Computed values

Calculations on RhTiP [#216] with r2SCAN yield a crystal density of 6.44 g/cc, an energy relative to the most stable decomposition products of 147 meV atom⁻¹ and a cohesion energy of 5.60 eV atom⁻¹.
Calculations on Ni₂CsF₆ [#227] with r2SCAN+U yield a crystal density of 4.62 g/cc, an energy relative to the most stable decomposition products of 0 meV atom⁻¹ and an electronic density of states at the Fermi level N(E_F) of 0.16 per eV per atom.
Calculations on MgFeC₄N₄ [#65] with r2SCAN yield a crystal density of 2.26 g/cc and a cohesion energy of 5.54 eV atom⁻¹.
With r2SCAN+U, we obtain for NbCoRa₂O₆ [#139] a crystal density of 8.30 g/cc and an energy relative to the most stable decomposition products of 42 meV atom⁻¹.
Calculations on NaAuCO3 [Pnma] with r2SCAN yield a crystal density of 5.70 g/cc, an energy relative to the most stable decomposition products of 10 meV atom⁻¹ and a cohesion energy of 4.73 eV atom⁻¹.
Calculations on Gd2NiCuGe2 [Pmc21] with r2SCAN yield a crystal density of 8.73 g/cc, an energy relative to the most stable decomposition products of 14 meV atom⁻¹, a cohesion energy of 4.78 eV atom⁻¹ and an electronic density of states at the Fermi level N(E_F) of 0.31 per eV per atom.
Calculations on LiFeCrNbO6 [R3] with r2SCAN+U yield a crystal density of 4.90 g/cc.
With PBE, we obtain for Fe₂MgSiO₆ [#2] a crystal density of 3.98 g/cc, an energy relative to the most stable decomposition products of 51 meV atom⁻¹ and a cohesion energy of 5.45 eV atom⁻¹.
With r2SCAN, we obtain for NbTaCN [#160] (spin-restricted) a crystal density of 11.20 g/cc, a cohesion energy of 7.52 eV atom⁻¹ and an electronic density of states at the Fermi level N(E_F) of 0.41 per eV per atom.
With r2SCAN, we obtain for PdFr₂Br₄ [#139] a crystal density of 4.55 g/cc and an energy relative to the most stable decomposition products of -19 meV atom⁻¹.
With r2SCAN, we obtain for Ir₄LuB₄ [#86] a crystal density of 14.46 g/cc, a cohesion energy of 6.98 eV atom⁻¹ and an electronic density of states at the Fermi level N(E_F) of 0.23 per eV per atom.
Calculations on TiMgSeCl₃ [#164] with r2SCAN+U+rVV10 yield a crystal density of 3.17 g/cc and an energy relative to the most stable decomposition products of 12 meV atom⁻¹.
With r2SCAN, we obtain for D022 Pd₃Ta a crystal density of 13.68 g/cc, a cohesion energy of 5.55 eV atom⁻¹ and an electronic density of states at the Fermi level N(E_F) of 0.33 per eV per atom.
Calculations on VOF [#14] with PBE yield a crystal density of 4.32 g/cc, an energy relative to the most stable decomposition products of 150 meV atom⁻¹, a cohesion energy of 5.61 eV atom⁻¹ and an electronic density of states at the Fermi level N(E_F) of 0.72 per eV per atom. Measurements on VOF (rutile, P42/mnm) find a density of 4.46 g/cm³ (directly observed density).
With r2SCAN, we obtain for NiCo₄TiHf₂B₂ [#127] a crystal density of 10.17 g/cc, an energy relative to the most stable decomposition products of 43 meV atom⁻¹, a cohesion energy of 5.85 eV atom⁻¹ and an electronic density of states at the Fermi level N(E_F) of 0.41 per eV per atom.
With PBE, we obtain for AuK [#62] a crystal density of 5.78 g/cc, an energy relative to the most stable decomposition products of -27 meV atom⁻¹ and a cohesion energy of 2.28 eV atom⁻¹.
With r2SCAN, we obtain for Os₃Hf₄Mg₂Li₂ [#139] (spin-restricted) a crystal density of 10.62 g/cc, a cohesion energy of 5.49 eV atom⁻¹ and an electronic density of states at the Fermi level N(E_F) of 0.46 per eV per atom.
With r2SCAN, we obtain for AlGe2As3 [R3m] a crystal density of 4.82 g/cc, an energy relative to the most stable decomposition products of 97 meV atom⁻¹, a cohesion energy of 3.48 eV atom⁻¹ and an electronic density of states at the Fermi level N(E_F) of 0.06 per eV per atom.
With r2SCAN+U, we obtain for Fe₃O₅ [#2] a crystal density of 5.10 g/cc, an energy relative to the most stable decomposition products of 114 meV atom⁻¹ and an electronic density of states at the Fermi level N(E_F) of 0.05 per eV per atom.
Calculations on Sr2SiS4 [P21/m] with r2SCAN yield a crystal density of 3.19 g/cc and a cohesion energy of 4.69 eV atom⁻¹. As measured, Sr2SiS4 (P21/m) has a density of 3.18 g/cm³ (monoclinic, direct density measurement).
Calculations on LaOI [P4/nmm] with r2SCAN+D4 yield a crystal density of 5.83 g/cc and an energy relative to the most stable decomposition products of -180 meV atom⁻¹.
With r2SCAN+rVV10, we obtain for RbTlS [F-43m] a crystal density of 5.09 g/cc and a cohesion energy of 2.81 eV atom⁻¹.
Calculations on CoMg₂H₅ [#63] with r2SCAN yield a crystal density of 2.93 g/cc and a cohesion energy of 2.77 eV atom⁻¹. Measurements on CoMg2H5 (P4/nmm) find a density of 2.882 g/cm³.
With r2SCAN, we obtain for KBS₂ [#167] a crystal density of 1.90 g/cc, an energy relative to the most stable decomposition products of -51 meV atom⁻¹ and a cohesion energy of 4.26 eV atom⁻¹.